{"formula": "NaAgCl2", "sg": "R3m", "xc": "PET-OMat-S+D3(BJ) (machine-learned potential)", "min. optical phonon freq. at Γ (imag. as negative) [1/cm]": 10.69}